Calculated properties

Nb2Co2GaSb (I-42d) / DFT (LDA) (remark: doubtful: it includes the strain energy of another functional's geometry) / enthalpy of formation: -0.5 eV per atom
BaY3 (P4/mmm, tetragonal) / PET-MAD-S 1.6 (machine-learned potential) / enthalpy of formation: 0.2 eV per atom
In2Ga2AlAs2Sb3 (Cm) / hybrid DFT (HSE06) / enthalpy of formation: -0.3 eV per atom
W3TiC4 (Pmm2, orthorhombic) / hybrid DFT (HSE06) (remark: doubtful: it includes the strain energy of another functional's geometry) / enthalpy of formation: -0.2 eV per atom
HfPdSi (Pnma, orthorhombic) / SCAN (remark: doubtful: it includes the strain energy of another functional's geometry) / enthalpy of formation: -1.0 eV per atom
Cs2Mg3Zr2S8 (P-1, triclinic) / DFT (LDA) (remark: doubtful: it includes the strain energy of another functional's geometry) / enthalpy of formation: -1.5 eV per atom
ZrTiOSe (P-6m2, hexagonal) / BEEF-vdW / enthalpy of formation: -1.6 eV per atom
GaBP2 (Cm, monoclinic) / DFT (r2SCAN) / enthalpy of formation: -0.3 eV per atom
Mg5C (R-3m, rhombohedral) / r2SCAN+D3(BJ) / enthalpy of formation: 0.2 eV per atom
Cd2Sn2AsSb3 (C2, monoclinic) / DFT (LDA) (remark: doubtful: it includes the strain energy of another functional's geometry) / enthalpy of formation: 0.0 eV per atom
Nb2W2C3 (Imm2, orthorhombic) / hybrid DFT (HSE06) (remark: doubtful: it includes the strain energy of another functional's geometry) / enthalpy of formation: -0.3 eV per atom
Na2LiSb (F-43m, cubic) / DFT-PBEsol / enthalpy of formation: -0.5 eV per atom